Simulation summary

formula & space group & method & AFQMC cohesive energy [eV atom⁻¹] & proportion of the cohesion energy arising from correlation effects [%] \\
\hline
Br4K2Te & I4/mmm & AFQMC on cohesion (with the RPA's size correction) & 2.69 & 42.5 \\